DFT results

Calculations on MgMn2Se3 in Immm, #71 with r2SCAN yield a formation energy of -1.08 eV per atom. With r2SCAN, we obtain for AgInW2O8 in P2/c, #13 a hydrostatic bulk modulus of 110 GPa. Calculations on SrCuCrS3 in Cmcm, #63 with r2SCAN yield an electron mass (along c) of 0.41 m_e, an electron mass (along a) of 2.2 m_e and an electron mass (along b) of 7.3 m_e. Calculations on Co6NiAs4 in P-6m2 with r2SCAN yield a bulk modulus of 163 GPa. Calculations on TaVMn in Imma, #74 with r2SCAN yield an elastic constant (C44) of 89.5 GPa, an elastic constant (C55) of 100 GPa and an elastic constant (C66) of 102 GPa. With r2SCAN+rVV10, we obtain for Sr3O2I2 in C2/m a nearest neighbours (Sr–O) of 2.35 Å and a nearest neighbours (Sr–I) of 3.31 Å. Calculations on Y3Zn2Si4 in C2/m, #12 with r2SCAN yield a colour CIELAB (L*) of 79, a colour CIELAB (a*) of -1, a colour CIELAB (b*) of 6 and a colour CIELAB (C*) of 7. With r2SCAN+rVV10, we obtain for RbBeP in Pnma, #62 an energy above hull of 0.0 meV/atom, a cohesive energy of 3.35 eV/atom and a density of 2.87 g/cm³. Calculations on Y2Ir5B2 in R-3m, #166 with r2SCAN yield a plasma frequency of 2.09 eV, a rms Fermi velocity of 2.70 ×10⁵ m/s, a resistivity times mean free path of 33.7 ×10⁻¹⁶ Ω m², a lowest plasma frequency of 1.88 eV, a highest plasma frequency of 2.46 eV and a resistivity times mean free path along best axis of 24.4 ×10⁻¹⁶ Ω m². With r2SCAN+rVV10, we obtain for C2H8N8O6 in P-1, #2 an energy above hull of 555 meV/atom, a cohesive energy of 3.93 eV/atom and a density of 1.93 g/cm³. With r2SCAN+U, we obtain for Ra2LaCu2TaO8 in P4/mmm, #123 a field gradient Vzz (Cu) of -11.4 ×10²¹ V/m², a field gradient's asymmetry (Cu) of 0.00, a quadrupole coupling size (Cu) of 60.6 MHz, a highest NQR line (Cu) of 30.3 MHz, a field gradient Vzz (Ta) of -22.2 ×10²¹ V/m² and a field gradient's asymmetry (Ta) of 0.00. With r2SCAN, we obtain for LaCo2Al3 in Cmcm, #63 an electrons per atom (filled shells, Al 3p) of 2.3 and a band centre from the Fermi level (filled shells, Al 3p) of -3.19 eV. Calculations on Cs2RbCrH6 in Fm-3m, #225 with r2SCAN yield a mean Bader basin volume (Cs) of 36.9 Å³, a mean Bader basin volume (Rb) of 27.0 Å³, a mean Bader basin volume (Cr) of 11.5 Å³ and a mean Bader basin volume (H) of 12.2 Å³. With r2SCAN, we obtain for KTaO3 in Pm-3m a nearest neighbours (Ta–O) of 2.00 Å and a nearest neighbours (K–O) of 2.82 Å. Calculations on TlCu2HfBr8 in P-1, #2 with HSE06 yield a calculated least direct gap of 0.95 eV and a calculated band gap with spin-orbit coupling of 0.87 eV. Calculations on MnPd8Al2 in C2/m, #12 with r2SCAN yield an elastic constant (C44) of 60.9 GPa, an elastic constant (C55) of 28.6 GPa, an elastic constant (C66) of 75.5 GPa, an elastic constant (C15) of -18.8 GPa, an elastic constant (C25) of 15.4 GPa and an elastic constant (C35) of 8.6 GPa.